Within PBEsol+D3, the (110) face of cubic MgS2 [No. 205] (8.6 Å film) is found to have an electron affinity of 3.32 eV.
The (010) face of monoclinic yttrium niobate (YNbO4) [No. 13] (5.4 Å film) was studied in HSE06, where its electron affinity equals 2.58 eV.
Within r2SCAN+D3(BJ), a sheet of InSb3S2Te4 [P1] (2 layers) (remark: doubtful) is found to have an electron affinity of 4.92 eV.
The (11-20) surface of In5N3P2 [R3m] (5.6 Å film) was studied in LDA, where its electron affinity equals 4.86 eV.
An ultrathin sheet of monoclinic Ge8S3Se3Te2 [No. 8] (2 layers) was studied in rVV10 (remark: doubtful), where its electron affinity equals 3.72 eV.
Within PBEsol+D3(BJ), the (100) face of orthorhombic CaO3 [No. 41] (11.3 Å film) is found to have an electron affinity of 2.31 eV.
The (11-20) face of rhombohedral FrNbF6 [No. 148] (12.2 Å film) was studied in r2SCAN, where its electron affinity equals 3.89 eV.
The (110) face of monoclinic La2AuP2O [No. 12] (11.9 Å film) was studied in HSE06, where its electron affinity equals 2.21 eV.
Within HSE06, the (11-20) face of rhombohedral Pb3Sn2Se4Te [No. 160] (6.5 Å film) is found to have an electron affinity of 3.82 eV.
The (100) face of tetragonal Rb3AuI2 [No. 139] (10.2 Å film) was studied in SOGGA, where its electron affinity equals 1.93 eV.
Within r2SCAN, the (010) face of monoclinic InGaSe3 [No. 9] (17.9 Å film) is found to have an electron affinity of 4.57 eV.
The (100) face of tetragonal CuIn2AsSe2 [No. 119] (4.2 Å film) was studied in AM05, where its electron affinity equals 4.08 eV.
Within r2SCAN, the (010) face of monoclinic Al5P4Sb [No. 8] (5.9 Å film) is found to have an electron affinity of 5.02 eV.
The (010) surface of HgZnS2 [Pna21] (11.9 Å film) was studied in LDA, where its electron affinity equals 4.85 eV.
Within mBEEF, the (100) face of orthorhombic SrO3 [No. 41] (14.7 Å film) is found to have an electron affinity of 1.29 eV.
An ultrathin sheet of monoclinic LiScI4 [No. 12] (2 layers) was studied in MS2, where its electron affinity equals 4.42 eV.
The (11-20) face of rhombohedral MgCd4S5 [No. 160] (8.2 Å film) was studied in r2SCAN, where its electron affinity equals 3.99 eV.
Within r2SCAN+rVV10, the (100) face of orthorhombic Sr3SiO [No. 62] (10.6 Å film) is found to have an electron affinity of 1.75 eV.
The (110) face of rutile magnesium fluoride [No. 136] (16.4 Å film) was studied in r2SCAN+D4, where its electron affinity equals 2.33 eV.
Within PBEsol+D3(BJ), the (100) face of monoclinic InGa2P3 [No. 5] (17.7 Å film) is found to have an electron affinity of 4.07 eV.
Within r2SCAN, the (100) face of orthorhombic cesium lead bromide (CsPbBr3) [No. 63] (4.5 Å film) is found to have an electron affinity of 2.67 eV.
Within HSE06, the (11-20) surface of Al2B3P4As [R3m] (5.2 Å film) (remark: doubtful: the cells may differ in a second way, such as a distortion that only some of them made, so their differences needn't come from the stated change) is found to have an electron affinity of 5.05 eV.
Within HISS, the (100) face of orthorhombic HgGeSe [No. 31] (9.7 Å film) is found to have an electron affinity of 4.20 eV.
Within optB88-vdW, the (11-20) face of trigonal Zn3S2Te [No. 156] (4.0 Å film) is found to have an electron affinity of 2.97 eV.
A sheet of VSnS4 [P2/c] (1 layer) was studied in r2SCAN+D3(BJ), where its electron affinity equals 6.09 eV.
Within HSE06, a sheet of BSe is found to have an electron affinity of 2.62 eV.
Within LDA, an ultrathin sheet of trigonal BiSF [No. 156] (1 layer) (remark: doubtful) is found to have an electron affinity of 5.21 eV.
Within PBEsol, the (110) face of orthorhombic TiSiC2 [No. 26] (11.4 Å film) is found to have an electron affinity of 3.63 eV.
The (11-20) face of trigonal MgCdSSe [No. 156] (4.2 Å film) was studied in PBEsol, where its electron affinity equals 3.61 eV.
The (11-20) face of trigonal strontium metatantalate (SrTa2O6) [No. 162] (10.6 Å film) was studied in PBEsol, where its electron affinity equals 3.49 eV.
Within PBEsol, the (11-20) face of rhombohedral CsICl6 [No. 166] (5.0 Å film) is found to have an electron affinity of 5.14 eV.
Within HSE06, the (11-20) face of trigonal TiWN2 [No. 156] (4.6 Å film) (remark: doubtful) is found to have an electron affinity of 3.29 eV.